CoIrAgCu (Pmm2) by HSE12s (remark: doubtful: it relaxed to a cell whose proportions differ from the given one's by over 8%) => volume 14.6 Å³/atom
Cs4K2SbP (P-6m2) by HSE06 => lattice constant a 6.076 Å, lattice constant c 11.76 Å, density 3.368 g/cm³, mean distance to the nearest neighbour 3.651 Å, shortest distance from Cs to its first shell of neighbours 3.748 Å, longest distance from Cs to its first shell of neighbours 4.076 Å